Computed values

crystal, symmetry, system, functional, remark, result
gallium mononitride, No. 186, "recoiling N atom, WZ, 4 bonds to Ga, 192-atom cell, 0 K, knock-on ≈3° off [0001̄], 3° from head-on with a bonded atom, impact parameter b = 0.1 Å to Ga 1.9 Å ahead, E_PKA = 74 eV, single run", r²SCAN molecular dynamics, the pseudopotentials are a few % off in the closest collision, distance of the primary knock-on atom (PKA) from its initial position at 26.28 fs 2.03 Å; distance of the primary knock-on atom (PKA) from its initial position at 38.68 fs 2.26 Å; distance of the primary knock-on atom (PKA) from its initial position at 57.78 fs 3.94 Å; distance of the primary knock-on atom (PKA) from its initial position at 87.9 fs 5.53 Å; distance of the primary knock-on atom (PKA) from its initial position at 131.81 fs 5.99 Å; distance of the primary knock-on atom (PKA) from its initial position at 194.32 fs 5.83 Å
indium gallium zinc oxide, -, "recoiling O atom, layered, ordered Ga/Zn sites, lattice constants b < a < c, 1 Ga + 3 In neighbours, 182 atoms, T = 0 K, PKA direction [-0.93 1 -0.13], 51° from the nearest bond direction, impact parameter 0.7 Å on the O atom 3.3 Å along the path, single run with E_PKA = 20.6 eV", r²SCAN molecular dynamics, "may be off, as a trajectory didn't conserve energy well", distance of the primary knock-on atom (PKA) from its initial position at 28.31 fs 3.13 Å; distance of the primary knock-on atom (PKA) from its initial position at 41.35 fs 3.69 Å; distance of the primary knock-on atom (PKA) from its initial position at 62.16 fs 4.36 Å; distance of the primary knock-on atom (PKA) from its initial position at 92.79 fs 5.34 Å; distance of the primary knock-on atom (PKA) from its initial position at 140.37 fs 5.07 Å; distance of the primary knock-on atom (PKA) from its initial position at 207.97 fs 5.14 Å